Calculated properties

atomic oxygen occupying a subsurface interstice of silicon/titanium-terminated TiSi(210), axes b < c < a, the most weakly bound atom of an adsorbed layer of 10.3 O atoms/nm² (10 per cell), with the others left on the surface, most stable site up to 2.15 Å deep | rev-vdW-DF2 | largest shift in a host atom's position caused by all oxygen atoms in the cell 0.96 angstrom | lattice distortion energy of the host per cell, induced by all O atoms together 3.85 eV
subsurface H_i in Ru(10-11), 1.5 H atoms/nm², lowest-energy site 2.15–4.3 Å below the surface | rev-vdW-DF2 | maximum relaxation distance of any host atom 0.06 angstrom | host strain energy E_strain 0.10 eV
F/Mo(100) penetration TS, end states: most stable surface site and most stable subsurface site down to 2.15 Å, moving atom: the most weakly adsorbed of 8 F per cell (10.1 nm⁻²), others remain adsorbed | rev-vdW-DF2 (remark: the saddle leads to a state with another adatom moved) | largest shift in a host atom's position caused by all fluorine atoms in the cell 1.36 angstrom | lattice distortion energy of the host per cell, induced by all F atoms together 2.87 eV
subsurface O_i in W(110), weakest-bound O at 5.3 atoms/nm² (3/cell), most stable site at 2.15–4.3 Å depth, others still adsorbed | rev-vdW-DF2 (remark: not fully relaxed) | largest shift in a host atom's position caused by all oxygen atoms in the cell 0.33 angstrom | lattice distortion energy of the host per cell, induced by all O atoms together 1.88 eV
transition state for diffusion of H into the stepped Ir(211) surface, most weakly held atom of an adsorbed H layer, 15.1 atoms per nm² (11 per cell), remainder left on the surface, between the shallow (≤ 2.15 Å) and deeper (2.15–4.3 Å) minima, both lowest-energy sites | rev-vdW-DF2 | largest shift in a host atom's position caused by all hydrogen atoms in the cell 0.15 angstrom | lattice distortion energy of the host per cell, induced by all H atoms together 0.67 eV